With DFT (PBEsol), we obtain for Ir5WTi6 (Cmmm, no. 65) a Debye temperature from elastic wave velocities of 332.6 K. With DFT (PBEsol), we obtain for Ag2Ca3Ba2 (C2/m, no. 12) a Debye temperature from elastic wave velocities of 147.1 K. Calculations on AlCo2Ir (P4/mmm, no. 123) with DFT (PBEsol) yield a Debye temperature from elastic wave velocities of 498.6 K. With DFT (r2SCAN), we obtain for InTlAg2S4 (I-4, no. 82) a Debye temperature from elastic wave velocities of 182.7 K. With DFT (PBEsol), we obtain for ordered Hf0.5Ti0.5Ge2 (C2/m, no. 12) a Debye temperature from elastic wave velocities of 379.9 K. With DFT (PBEsol), we obtain for Al2AuZr (Cmcm, no. 63) a Debye temperature from elastic wave velocities of 326.7 K. Calculations on CsC2N5 (C2/c) with DFT (PBEsol) yield a Debye temperature from elastic wave velocities of 186.1 K. With DFT (PBEsol), we obtain for Sn2FeLiO6 (C2/c, no. 15) (remark: not the ground state) a Debye temperature from elastic wave velocities of 387.2 K. With MACE-MPA-0+D3(BJ) (machine-learned potential), we obtain for NaAgAl2Se4 (I-4) a Debye temperature from elastic wave velocities of 164.0 K. With DFT (PBEsol), we obtain for NaKPH (P3m1, no. 156) a Debye temperature from elastic wave velocities of 274.7 K. With SevenNet-l3i5 (machine-learned potential), we obtain for PdNi3Y4As4 (Pmm2, no. 25) a Debye temperature from elastic wave velocities of 297.9 K. With PET-OMat-S (machine-learned potential), we obtain for Ga2AlPAs2 (Imm2) a Debye temperature from elastic wave velocities of 364.1 K. Calculations on Sr2YAgSe4 (P2/m) with PET-OMAD-S (machine-learned potential) yield a Debye temperature from elastic wave velocities of 231.2 K. Calculations on AlZnCuCa (R3m, no. 160) with DFT (PBEsol) yield a Debye temperature from elastic wave velocities of 355.7 K. Calculations on PbZn3S4 (Pm-3m, no. 221) with SevenNet-l3i5 (machine-learned potential) yield a Debye temperature from elastic wave velocities of 289.7 K. With DFT (PBEsol), we obtain for Ni2WTiSi2 (P21/m, no. 11) a Debye temperature from elastic wave velocities of 489.7 K.